PET-OMat-S (machine-learned potential) run on Zr3Te2Se [R32] finished: B0 = 106 GPa
SevenNet-l3i5 (machine-learned potential) run on Pb3MgS2Se2 [R-3m, #166] finished: B0 = 54 GPa
MACE-MPA-0 (machine-learned potential) run on Al2Ag3PdZr2 [P3m1, #156] finished: B0 = 113 GPa
PET-OMat-S (machine-learned potential) run on Sc4AgNi2Zn [R-3m] finished: B0 = 88 GPa
PET-MAD-S 1.6+D3(BJ) (machine-learned potential) run on AlSF [P-1, #2] finished: B0 = 31 GPa
r²SCAN run on Y3PdNiCuGa3 [P-6] finished: B0 = 96 GPa
Stillinger-Weber (force field) run on Hg7S2Te5 [R3m, #160] finished: B0 = 48 GPa
SevenNet-0+D3(BJ) (machine-learned potential) run on CaBa2Se3 [P-3m1, #164], on the lattice of Ba2CaS3 finished: B0 = 71 GPa
PBEsol run on V3TaO8 [R-3, #148], on the lattice of TaIr3O8 finished: B0 = 214 GPa
SevenNet-0 (machine-learned potential) run on Mg5S4Te [I-4] finished: B0 = 47 GPa
r²SCAN run on Pt5ScP [P4/mmm, #123] finished: B0 = 225 GPa
PET-MAD-S 1.6 (machine-learned potential) run on K2RbCs3As2 [P3m1, #156] finished: B0 = 12 GPa
MACE-MPA-0 (machine-learned potential) run on AgYSSe [P21, #4] finished: B0 = 55 GPa
PET-OMat-S (machine-learned potential) run on Zn2IrSc3 [I4/mmm, #139], I4/mmm order with 67% unlike pairs finished: B0 = 96 GPa
r²SCAN run on Fe4YBaP4 [P4/mmm, #123], at 3 GPa finished: B0 = 132 GPa
MACE-MPA-0 (machine-learned potential) run on TiTaSi [P4/nmm, #129] (remark: doubtful: the cell is unstable against strain in DFT) finished: B0 = 163 GPa
SevenNet-l3i5 (machine-learned potential) run on CrPt2Cd [P4/mmm] finished: B0 = 221 GPa
EAM (force field) run on Ni2Mo3W3 [P4mm, #99] finished: B0 = 123 GPa
r²SCAN run on CoTiGe [P63/mmc, #194] finished: B0 = 180 GPa
MACE-MPA-0 (machine-learned potential) run on Cu3Ni2Co2 [Imm2, #44] finished: B0 = 167 GPa
PET-OMat-S (machine-learned potential) run on Co2W5CrMo4 [C2/m, #12], on the lattice of Mo4Mn5CrCo2 finished: B0 = 605 GPa
MACE-MPA-0 (machine-learned potential) run on Ta6FeSb2 [P-62m] finished: B0 = 212 GPa
PBEsol run on Al5NiPtRu3 [P4mm, #99] finished: B0 = 205 GPa
PET-MAD-S 1.6 (machine-learned potential) run on Pt6TaGe [P4/mmm, #123] finished: B0 = 186 GPa
r²SCAN run on LiGeBiTe3 [P3m1, #156] finished: B0 = 32 GPa
SevenNet-0 (machine-learned potential) run on Cr2Te3 [R-3, #148] finished: B0 = 37 GPa
r²SCAN run on Ag8TaZr [C2/m, #12] finished: B0 = 119 GPa
PET-MAD-S 1.6 (machine-learned potential) run on Zn7CdS7Se [P3m1, #156] finished: B0 = 70 GPa
MACE-MPA-0 (machine-learned potential) run on Pt5NiAg4 [P4/mmm] finished: B0 = 148 GPa
EAM (force field) run on Ag3Ti2 [Cmcm, #63] finished: B0 = 112 GPa
vdW-DF-cx run on CuScSe2 [R-3m, #166] finished: B0 = 56 GPa
PET-OMAD-S (machine-learned potential) run on GaAlLi2Se4 [I-4, #82] finished: B0 = 38 GPa